DFT results

Compound; Space group; System; Functional; Remark; Formation energy [eV]
Sc3ZnN; Imma; neutral Sc vacancy (13-fold site), 30-atom cell, from the pure elements; N12; doubtful: it includes the strain energy of another functional's geometry; 3.16
La2InGe; Amm2; neutral In-on-La antisite (next to 3 Ge and 4 In), 28-atom cell, from the pure elements; PBEsol; -; 1.08
Ti3NbGe8; C222; neutral Ge-on-Ti antisite (site 1 of 2), 24-atom cell, from the pure elements; rev-vdW-DF2; doubtful: it includes the strain energy of another functional's geometry; 3.90
Ti4Nb3N7; #12; neutral N vacancy (VN) (site 2 of 4), 42 atoms per supercell, pure elements as reference; SevenNet-l3i5 (machine-learned potential); -; 2.04
In2Ga3Al3Sb8; #1; neutral Ga-on-In antisite defect (GaIn) (site 1 of 2), 32 atoms per supercell, pure elements as reference; PBEsol; -; -0.11
Y4ZnSe3; #139; neutral Se vacancy (VSe) (site 1 of 2), 32 atoms per supercell, pure elements as reference; r2SCAN; -; 4.72
Mg7In2Ga; #156; neutral Ga vacancy (VGa), 70 atoms per supercell, pure elements as reference; BEEF-vdW; doubtful: it includes the strain energy of another functional's geometry; 0.85
PtAg7; #225; neutral Ag vacancy (VAg) (next to 10 Ag and 2 Pt), in the platinum-rich limit, using a cell of 32 atoms; r2SCAN; -; 0.97
Zr3TiN4; P-1; neutral Zr vacancy (site 2 of 2), 32-atom cell, from the pure elements; PET-MAD-S 1.6 (machine-learned potential); -; 2.63
NiBi2O6; #58; neutral O vacancy (VO) (site 2 of 2), 36 atoms per supercell, pure elements as reference; PBEsol; -; 0.55
Y2Sc3InN6; P2/m; neutral Sc-on-Y antisite, 24-atom cell, from the pure elements; mBEEF; doubtful: it includes the strain energy of another functional's geometry; -0.43
AgSeO3; -; neutral O vacancy (3-fold site) in a sheet, 20-atom cell, from the pure elements; r2SCAN; -; -0.41
MgY2GeO6; R-3; neutral Mg vacancy, 40-atom cell, from the pure elements; r2SCAN; -; 9.39
Cm3CdO4; R-3m; neutral Cd vacancy, 32-atom cell, from the pure elements; r2SCAN; doubtful: it includes the strain energy of another functional's geometry; -3.16
La2Cr2CSi2; I4/mmm; neutral Cr vacancy, 35-atom cell, from the pure elements; PBEsol; -; 2.47
Ga4N3P; #31; neutral Ga vacancy (VGa) (site 3 of 3), 32 atoms per supercell, pure elements as reference; N12; doubtful: it includes the strain energy of another functional's geometry; 5.66
Ga3NP2; #119; neutral Ga self-interstitial (Ga_i), 30 atoms per supercell, pure elements as reference; WC; doubtful: it includes the strain energy of another functional's geometry; 1.70
Ca3YPt4; #139; neutral Ca-on-Y antisite defect (CaY), 32 atoms per supercell, pure elements as reference; r2SCAN+SOC; doubtful: it includes the strain energy of another functional's geometry; 0.97
Sc4CoPd2Zn; #166; neutral Sc vacancy (VSc) (next to 3 Co, 4 Pd, 6 Sc and 1 Zn), 32 atoms per supercell, pure elements as reference; HSE06; doubtful: it includes the strain energy of another functional's geometry; 1.36
Ga6P3As2Sb; Pm; neutral Sb-on-As antisite (site 1 of 2), 24-atom cell, from the pure elements; AM05; doubtful: it includes the strain energy of another functional's geometry; 0.58
In3SbSe2; I4/mmm; neutral Se-on-Sb antisite, 30-atom cell, from the pure elements; r2SCAN; -; -0.77
Y3Au4Si4; Immm; neutral Si-on-Au antisite (4-fold site), 33-atom cell, from the pure elements; PBEsol; -; 0.81
HfTa3C2; #194; neutral Ta self-interstitial (Ta_i), 48 atoms per supercell, pure elements as reference; SevenNet-l3i5 (machine-learned potential); -; 5.80
InGaPSb; #24; neutral Sb-on-P antisite defect (SbP), 32 atoms per supercell, pure elements as reference; OFR2; doubtful: it includes the strain energy of another functional's geometry; 0.46
LiCa4B3N6; #229; neutral H in an interstitial position (H_i), 28 atoms per supercell, pure elements as reference; r2SCAN; -; 1.90
Ba2ScHfO6; #225; neutral Ba vacancy (VBa), 30 atoms per supercell, pure elements as reference; SevenNet-0 (machine-learned potential); -; 8.56
Mg2TiSn; #123; neutral Ti-on-Mg antisite defect (TiMg), 32 atoms per supercell, pure elements as reference; MACE-MPA-0 (machine-learned potential); -; 0.00
W2MoN3; P1; neutral Mo vacancy, 36-atom cell, from the pure elements; HSE06; doubtful: it includes the strain energy of another functional's geometry; -2.49
Sc6Sn2O; #164; neutral Sn-on-Sc antisite defect (SnSc), 27 atoms per supercell, pure elements as reference; AM05; doubtful: it includes the strain energy of another functional's geometry; 0.57
TiPt; #123; neutral Ti-on-Pt antisite defect (TiPt), in the titanium-rich limit, using a cell of 32 atoms; MACE-MPA-0 (machine-learned potential); -; -0.16
Y3Ru2Al9; #71; neutral Y vacancy (VY) (17-fold site), 42 atoms per supercell, pure elements as reference; r2SCAN; -; 4.37
Ba4GeTeI2; #10; neutral Ge-on-Te antisite defect (GeTe), 32 atoms per supercell, pure elements as reference; HSE06; doubtful: it includes the strain energy of another functional's geometry; 3.62